MeSH adsorbed on fluorinated α-Al2O3(0001), with 15.3 bridging F per nm², coverage 0.73 per nm², intact; r2SCAN+rVV10; d_min(S_ads···Al_surf), nonbonded: 3.80 Å; largest change in S–C bond distance upon adsorption: 0.001 Å; largest change in C–H bond distance upon adsorption: 0.001 Å; largest change in S–H bond distance upon adsorption: 0.000 Å
wurtzite-type AlN with beryllium substituted on 25% and titanium on 25% of the cation sites, stress-free, one quasi-random Al24Be12Ti12N48 cell; PBEsol (remark: the same calculation in r2SCAN+rVV10 missed its lab check; linear only in small strains); electromechanical coupling coefficient k_t²: 21.7 %
first-order saddle point on the gas-phase potential energy surface for H₂O + Si(CH₃)(OSiH₃)₃ → CH₄ + Si(OH)(OSiH₃)₃, singlet path; second reactant: a molecular model of a methyl; surface modeled: a low-k organosilicate; ωB97X-D3(BJ); length of the forming Si–O bond: 1.87 Å; MBO of the forming Si–O bond: 0.79
reaction Ru(Me-amd)2(CO)2(g) + 5 CH3CH2OH(g) → Ru(s) + 5 CH3CHO(g) + 2 CH2CO(g) + 2 N2(g) + 6 CH4(g), Me-amd: N,N'-dimethylacetamidinate; RPBE//rev-vdW-DF2 (remark: this method missed its lab check, putting depositions too far uphill); reaction energy without zero-point or thermal corrections: -0.26 eV; Gibbs free energy of reaction at 200 °C and 1 bar partial pressure of each gas: -7.63 eV; Gibbs free energy of reaction at 300 °C and 1 bar partial pressure of each gas: -8.93 eV; Gibbs free energy of reaction at 400 °C and 1 bar partial pressure of each gas: -10.22 eV
aqueous-phase reaction of H₃PO₄ with GeH(GeH₃)₂–OH (germanium cluster model) that breaks the Ge–O bond, 3 further explicit waters, etchant at 1 mol/L, associative path; r2SCAN-D4/SMD//B3LYP-D4 (remark: this method missed its lab check; no saddle was found, so a constrained structure stands in for it); free energy of the Ge–O bond-forming transition state TS1 relative to the isolated reactants at 25 °C: 49.4 kJ/mol; Gibbs free energy of TS2 (Ge–O bond cleavage) relative to the separated reactants at 25 °C: 20.0 kJ/mol
bare TiN(100), MoOCl4 adsorbed on a full inhibitor layer of aniline (bound by aniline → C6H6N* + ½ H2; 4.5 per nm²), less one molecule per cell,, 1.78 nm² cell; r2SCAN+rVV10 (remark: not checked against measurements); energy of molecular adsorption, with negative values meaning bound: -4.21 eV
a 4-atom Co cluster on Al(111), lowest heaped or upright form; r2SCAN+rVV10; closest Co···Co contact within the cluster: 2.29 Å; shortest distance to a surface Al atom: 2.33 Å; sum of the Hirshfeld spin moments of the cluster atoms: 6.5 μ_B; adhesion energy relative to the free cluster frozen in its supported geometry (positive = bound): 7.46 eV
product adduct in the gas-phase ligand-exchange reaction of Rh(CH₂CHCH₂)₃ with SiH₂Cl₂ to give RhH(CH₂CHCH₂)₂ and SiHCl₂CH₂CHCH₂, singlet; PBE0-D3(BJ)//ωB97X-D3(BJ) (remark: not checked against measurements); H − H(separated reactants) at 298 K: -71.7 kJ/mol
HfN [Fm3̄m], zinc interstitial (Znᵢ); optB86b-vdW on r2SCAN geometries (remark: not checked against measurements; it pushes an atom of N off its site); solution energy of Zn relative to bulk Zn: 8.27 eV
chlorinated monoclinic HfO2(-111), with 2.3 terminal Cl and 6.9 bridging Cl per nm²; r2SCAN ΔSCF on r2SCAN+rVV10 geometries (remark: its lab check passed, but had no case like this); bulk-like O 1s binding energy at about 6 Å depth (vacuum-level reference, calibrated using one measured line): 537.05 eV
V_O + N near the interface of a-Al₂O₃ on a-InGaZnO₄, 0.4 Å into the amorphous Al2O3 from interface 2; HSE06 (remark: one site in one model; includes a wider rearrangement of the stack; an unsure charge correction; this method missed its lab check); +4/+2 trap level above the valence band edge of amorphous InGaZnO₄: 1.88 eV
single N-for-S substitution in a freestanding 2H-WS₂ monolayer strained in plane to ε_xx = ε_yy = +4%; rev-vdW-DF2 (remark: a lower bound, as the guest's own compounds aren't counted; not checked against measurements); neutral defect formation energy (W-rich, N from N₂ gas): 0.64 eV; neutral defect formation energy (S-rich, N from N₂ gas): 1.81 eV
short-circuited Pt(001)/PbTiO₃(001)/Pt(001) capacitor with a tetragonal P4mm film, 17 cation planes thick, ending in TiO2, at -2% biaxial strain, fcc Pt strained to fit the film, abrupt single-domain model; PBEsol with a finer k-mesh on r2SCAN+rVV10 geometries (remark: the same calculation in HSE06 missed its lab check); electron injection barrier at the electrode from which the polarization points away: 0.98 eV; Φ_n (P pointing toward the interface): 1.17 eV; E_F − E_V at the interface that the polarisation points away from: 0.77 eV; hole SBH at the interface on the head side of the polarization vector: 0.58 eV
initially clean W(110) surface with F at a coverage of 4.7 × 10¹⁴ cm⁻², recoil ejection of F from the surface, kick along the outward normal to the F atom, which has 2 F-W bonds to the surface and is outermost, 0.85 nm² cell at 0 K, one trajectory after a recoil of 5.708 eV; r2SCAN molecular dynamics (remark: may be off, as the trajectory didn't conserve energy well); E_⊥(F) at t = 7.31 fs: 4.64 eV; E_⊥(F) at t = 15.82 fs: 3.13 eV; E_⊥(F) at t = 24.42 fs: 2.16 eV; E_⊥(F) at t = 37.1 fs: 1.38 eV; E_⊥(F) at t = 52.54 fs: 0.99 eV; E_⊥(F) at t = 67.38 fs: 0.79 eV
transition state in the aqueous cleavage of the Si-O bond of Si(CH3)3-OSi(OH)3 (a cluster model of a silylated oxide or low-k film) by H2SO4, 3 further explicit waters, etchant at 1 mol/L, its parts already together, direct path with no adduct; at this point: Si-O forms, Si-O breaks and 2 H transfers; B3LYP-D4/C-PCM; Si–O(leaving group) distance: 1.986 Å; unsigned wavenumber of the imaginary mode: 115 cm-1; length of the forming Si–O bond: 2.183 Å; bond angle between the attacking and departing groups: 174 degrees
indium zinc oxide (amorphous, 2 In per 1 Zn), O atom (bonded to 2 In and 2 Zn at 2.01 to 2.32 Å), defect-free, quenched sample 1; r2SCAN with semicore states (remark: such values missed their lab check; a learned potential made the glass); ¹⁷O quadrupole coupling constant (C_Q): 2.63 MHz